Simulation summary

Task: estimate the vdW-DF3-opt2 result for Ru<sub>2</sub>La<sub>2</sub>SiGe (Imma).
Answer: volume 21.4 A^3/atom

Task: estimate the DFT (LDA) result for Zn<sub>2</sub>MgSTe<sub>2</sub> (Imm2).
Answer: volume 26.0 A^3/atom